Calculated properties

hybrid DFT (HSE06) gives cadmium selenide [No. 225] (+2% biaxial strain parallel to (001)) (remark: without LO-TO splitting) a highest zone-center phonon frequency of 109 cm-1. When unstrained CdSe (wurtzite, P63mc) is measured, the zone-centre TO phonon is 174 cm⁻¹ (E1, Raman). hybrid DFT (HSE06) gives AgAlSiS4 [I-4] (+1% biaxial strain in the (001) plane, other dimensions held) a computed smallest direct gap of 4.299 eV. PBE0 predicts that BaSrFeTaO₆ [No. 216] (remark: not the ground state) has a transverse speed of sound in a polycrystal of 3.697 km/s and an elastic Debye temperature of 521.7 K. optPBE-vdW predicts that ordered AlTlS₀.₅Se₁.₅ [No. 156] (remark: without LO-TO splitting) has a highest zone-center phonon frequency of 372 cm-1. DFT (LDA) predicts that Mn₂CuGe (manganese copper germanide) [No. 123] has a volume of 11.7 Å³/atom. hybrid DFT (HSE06) gives Mg₂Hf₂Pd intermetallic [No. 139] a volume of 20.5 Å³/atom. DFT (r2SCAN) predicts that PbZn₄Se₃Te₂ [No. 160] has a formation energy of -0.61 eV/atom. WC predicts that HfRuRhIn [F-43m] has a density of states within about 0.2 eV of the Fermi level of 0.124 states/eV per atom.